Formula & Symmetry & Theory & Linear specific heat coefficient γ$_{el}$ (r2SCAN, incl. any SOC correction) [mJ/(mol K²)] & Anisotropic Eliashberg T$_c$ (r2SCAN, with any spin-orbit correction) [K] & λ$_e$-ph & T$_c$ (isotropic Migdal–Eliashberg) [K] & Superconducting gap variation across the Fermi surface (r2SCAN, SOC-corrected where applicable) [%] & r2SCAN London penetration depth λ$_L$ in the clean limit, including any SOC correction [nm] \\
\hline
Nb$_2$Te & P4/nmm, tetragonal & Eliashberg theory (on r²SCAN's linear response, with PBEsol's spin-orbit correction) & 14.69 & 10.9 & 1.11 & 10.4 & 48 & 130 \\